Task: estimate the r²SCAN + Boltzmann transport with a constant mean free path result for tetragonal TaTe4 (P4/mcc) (r2SCAN structure) (remark: this method missed its lab check; without dispersion, so weakly bound layers or chains may lie too far apart; so anisotropic that a polycrystal's value can lie far from the mean).
Answer: ordinary weak-field Hall coefficient at 295 K (negative if electron-like) (field along a) -6.72 ×10⁻¹⁰ m³/C, ordinary weak-field Hall coefficient at 295 K (negative if electron-like) (field along c) -27.2 ×10⁻¹⁰ m³/C and ordinary weak-field Hall coefficient at 295 K (negative if electron-like) (averaged over directions) -13.6 ×10⁻¹⁰ m³/C

Task: estimate the r²SCAN with spin–orbit coupling + Boltzmann transport with a constant relaxation time result for Ni2HfSb (P63/mmc) (r2SCAN structure) (remark: the same calculation in r2SCAN missed its lab check on Hall coefficients for a constant mean free path; so anisotropic that a polycrystal's value can lie far from the mean).
Answer: ordinary weak-field Hall coefficient at 295 K (negative if electron-like) (field along a) 4.31 ×10⁻¹⁰ m³/C, ordinary weak-field Hall coefficient at 295 K (negative if electron-like) (field along c) 8.28 ×10⁻¹⁰ m³/C and ordinary weak-field Hall coefficient at 295 K (negative if electron-like) (averaged over directions) 5.63 ×10⁻¹⁰ m³/C

Q: What does LAK + Boltzmann transport with a constant relaxation time give for tetragonal Ca7Ni4Sn13 (P4/m) (r2SCAN structure) (remark: the same calculation in r2SCAN missed its lab check on Hall coefficients for a constant mean free path; so anisotropic that a polycrystal's value can lie far from the mean)?
A: The ordinary weak-field Hall coefficient at 295 K (negative if electron-like) (field along a) is 5.14 ×10⁻¹⁰ m³/C, the ordinary weak-field Hall coefficient at 295 K (negative if electron-like) (field along c) is 20.9 ×10⁻¹⁰ m³/C and the ordinary weak-field Hall coefficient at 295 K (negative if electron-like) (averaged over directions) is 10.4 ×10⁻¹⁰ m³/C.

Q: What does r²SCAN + Boltzmann transport with a constant relaxation time give for rock-salt TiC (Fm-3m) (r2SCAN structure) (remark: this method missed its lab check on Hall coefficients for a constant mean free path; the mean Hall coefficient's sign depends on the scattering that is assumed)?
A: The ordinary weak-field Hall coefficient at 295 K (negative if electron-like) is -0.921 ×10⁻¹⁰ m³/C.

Q: What does r²SCAN with spin–orbit coupling + Boltzmann transport with a constant mean free path give for cubic RhZn (Pm-3m) (r2SCAN structure) (remark: the same calculation in r2SCAN missed its lab check)?
A: The ordinary weak-field Hall coefficient at 295 K (negative if electron-like) is 1.65 ×10⁻¹⁰ m³/C.

Task: estimate the PBEsol + Boltzmann transport with a constant mean free path result for monoclinic SrHg2Sn2 (C2/m) (r2SCAN structure, axes b < c < a) (remark: the same calculation in r2SCAN missed its lab check; a component's sign depends on the scattering that is assumed).
Answer: ordinary weak-field Hall coefficient at 295 K (negative if electron-like) (averaged over directions) -5.37 ×10⁻¹⁰ m³/C

Task: estimate the LAK + Boltzmann transport with a constant relaxation time result for tetragonal BaGa4 (I4/mmm) (r2SCAN structure) (remark: the same calculation in r2SCAN missed its lab check on Hall coefficients for a constant mean free path; the mean Hall coefficient's sign depends on the scattering that is assumed).
Answer: ordinary weak-field Hall coefficient at 295 K (negative if electron-like) (field along a) 3.43 ×10⁻¹⁰ m³/C, ordinary weak-field Hall coefficient at 295 K (negative if electron-like) (field along c) 0.198 ×10⁻¹⁰ m³/C and ordinary weak-field Hall coefficient at 295 K (negative if electron-like) (averaged over directions) 2.35 ×10⁻¹⁰ m³/C

Q: What does LAK + Boltzmann transport with a constant relaxation time give for orthorhombic BaNi2P4 (Immm) (r2SCAN structure, axes a < b < c) (remark: the same calculation in r2SCAN missed its lab check on Hall coefficients for a constant mean free path)?
A: The ordinary weak-field Hall coefficient at 295 K (negative if electron-like) (field along a) is 2.62 ×10⁻¹⁰ m³/C, the ordinary weak-field Hall coefficient at 295 K (negative if electron-like) (field along b) is 5.82 ×10⁻¹⁰ m³/C, the ordinary weak-field Hall coefficient at 295 K (negative if electron-like) (field along c) is 2.50 ×10⁻¹⁰ m³/C and the ordinary weak-field Hall coefficient at 295 K (negative if electron-like) (averaged over directions) is 3.65 ×10⁻¹⁰ m³/C.

Q: What does HSE06 + Boltzmann transport with a constant relaxation time give for hexagonal SrHgPb (P6_3mc) (r2SCAN structure) (remark: the same calculation in r2SCAN missed its lab check on Hall coefficients for a constant mean free path)?
A: The ordinary weak-field Hall coefficient at 295 K (negative if electron-like) (field along a) is -43.3 ×10⁻¹⁰ m³/C, the ordinary weak-field Hall coefficient at 295 K (negative if electron-like) (field along c) is -101 ×10⁻¹⁰ m³/C and the ordinary weak-field Hall coefficient at 295 K (negative if electron-like) (averaged over directions) is -62.5 ×10⁻¹⁰ m³/C.

Q: What does PBEsol + Boltzmann transport with a constant relaxation time give for Chevrel-phase SnMo6S8 (r2SCAN structure) (remark: the same calculation in r2SCAN missed its lab check on Hall coefficients for a constant mean free path; the mean Hall coefficient's sign depends on the scattering that is assumed)?
A: The ordinary weak-field Hall coefficient at 295 K (negative if electron-like) (field along a) is -5.99 ×10⁻¹⁰ m³/C, the ordinary weak-field Hall coefficient at 295 K (negative if electron-like) (field along c) is -1.99 ×10⁻¹⁰ m³/C and the ordinary weak-field Hall coefficient at 295 K (negative if electron-like) (averaged over directions) is -4.65 ×10⁻¹⁰ m³/C.

Task: estimate the PBEsol + Boltzmann transport with a constant relaxation time result for half-Heusler MgCuBi (F-43m) (r2SCAN structure) (remark: the same calculation in r2SCAN missed its lab check on Hall coefficients for a constant mean free path).
Answer: ordinary weak-field Hall coefficient at 295 K (negative if electron-like) 1.30 ×10⁻¹⁰ m³/C

Task: estimate the PBEsol + Boltzmann transport with a constant mean free path result for hexagonal Lu8Te (P-62m) (r2SCAN structure) (remark: the same calculation in r2SCAN missed its lab check; a component's sign depends on the scattering that is assumed; so anisotropic that a polycrystal's value can lie far from the mean).
Answer: ordinary weak-field Hall coefficient at 295 K (negative if electron-like) (field along a) -3.80 ×10⁻¹⁰ m³/C, ordinary weak-field Hall coefficient at 295 K (negative if electron-like) (field along c) -0.526 ×10⁻¹⁰ m³/C and ordinary weak-field Hall coefficient at 295 K (negative if electron-like) (averaged over directions) -2.71 ×10⁻¹⁰ m³/C